With ωB97M-V//ωB97X-D3(BJ), we obtain for gaseous Co(allyl)(CO)3 (name: (allyl)tricarbonylcobalt) a proportion of Co 3d character in the vertically ionised molecular orbital of 66 %, a proportion of C 2p character in the vertically ionised molecular orbital of 18 %, a proportion of C 2s character in the vertically ionised molecular orbital of 6 %, a proportion of O 2p character in the vertically ionised molecular orbital of 5 % and a hole-orbital RMS radius (vertical ionisation) of 1.4 Å.
Calculations on gaseous CoCp(NH3) (name: ammine(cyclopentadienyl)cobalt) with ωB97M-V//ωB97X-D3(BJ) yield a proportion of Co 3d character in the vertically ionised molecular orbital of 92 %, a proportion of C 2p character in the vertically ionised molecular orbital of 6 % and a hole-orbital RMS radius (vertical ionisation) of 1.0 Å.
Calculations on gaseous CoHCl2 (name: dichlorohydridocobalt) with ωB97M-V//ωB97X-D3(BJ) yield a proportion of Co 3d character in the vertically ionised molecular orbital of 79 %, a proportion of Cl 3p character in the vertically ionised molecular orbital of 18 % and a hole-orbital RMS radius (vertical ionisation) of 1.2 Å.
With ωB97M-V//ωB97X-D3(BJ), we obtain for gaseous Co(SiH3)(CO)3 (name: tricarbonyl(silyl)cobalt) a proportion of Co 3d character in the vertically ionised molecular orbital of 71 %, a proportion of C 2p character in the vertically ionised molecular orbital of 10 %, a proportion of O 2p character in the vertically ionised molecular orbital of 8 % and a hole-orbital RMS radius (vertical ionisation) of 1.4 Å.
Calculations on gaseous CoH(CO) (name: carbonylhydridocobalt) with ωB97M-V//ωB97X-D3(BJ) yield a proportion of Co 3d character in the vertically ionised molecular orbital of 95 % and a hole-orbital RMS radius (vertical ionisation) of 0.9 Å.
Calculations on gaseous CoOF2 (name: difluorooxocobalt) with ωB97M-V//ωB97X-D3(BJ) yield a proportion of Co 3d character in the vertically ionised molecular orbital of 82 %, a proportion of Co 4s character in the vertically ionised molecular orbital of 9 %, a proportion of F 2p character in the vertically ionised molecular orbital of 6 % and a hole-orbital RMS radius (vertical ionisation) of 0.9 Å.
Calculations on gaseous CoS (name: cobalt monosulfide) with ωB97M-V//ωB97X-D3(BJ) yield a proportion of Co 3d character in the vertically ionised molecular orbital of 72 %, a proportion of Co 4s character in the vertically ionised molecular orbital of 23 %, a proportion of S 3p character in the vertically ionised molecular orbital of 4 % and a hole-orbital RMS radius (vertical ionisation) of 1.1 Å.
Calculations on gaseous CoCl2(py) (name: dichloro(pyridine)cobalt) with ωB97M-V//ωB97X-D3(BJ) (remark: an electronic state is unsure) yield a proportion of Co 3d character in the vertically ionised molecular orbital of 92 %, a proportion of Cl 3p character in the vertically ionised molecular orbital of 6 % and a hole-orbital RMS radius (vertical ionisation) of 1.0 Å.
Calculations on gaseous CoH(chd) (name: (1,3-cyclohexadiene)hydridocobalt) with ωB97M-V//ωB97X-D3(BJ) yield a proportion of Co 3d character in the vertically ionised molecular orbital of 41 %, a proportion of C 2p character in the vertically ionised molecular orbital of 35 %, a proportion of Co 4s character in the vertically ionised molecular orbital of 13 %, a proportion of H 1s character in the vertically ionised molecular orbital of 9 % and a hole-orbital RMS radius (vertical ionisation) of 1.7 Å.
With ωB97M-V//ωB97X-D3(BJ), we obtain for gaseous Co(iPr-amd) (name: (N,N'-diisopropylacetamidinato)cobalt) a proportion of Co 3d character in the vertically ionised molecular orbital of 94 % and a hole-orbital RMS radius (vertical ionisation) of 1.0 Å.
With ωB97M-V//ωB97X-D3(BJ), we obtain for gaseous CoH (name: cobalt monohydride) a proportion of Co 3d character in the vertically ionised molecular orbital of 53 %, a proportion of Co 4s character in the vertically ionised molecular orbital of 45 % and a hole-orbital RMS radius (vertical ionisation) of 1.3 Å.
Calculations on gaseous Co(CO)(NO) (name: carbonyl(nitrosyl)cobalt) with ωB97M-V//ωB97X-D3(BJ) (remark: spin-contaminated; not a one-electron transition, so may not be a spectrum's first strong band) yield a proportion of Co 3d character in the vertically ionised molecular orbital of 94 %, a proportion of Co 4s character in the vertically ionised molecular orbital of 5 % and a hole-orbital RMS radius (vertical ionisation) of 0.8 Å.